Mg3ZnSe3Te [P1]
functional: PBE
remark: doubtful: it includes the strain energy of another functional's geometry
enthalpy of mixing ΔH_mix from the Cm end members Zn4Se3Te and Mg4Se3Te: -1.601 meV atom⁻¹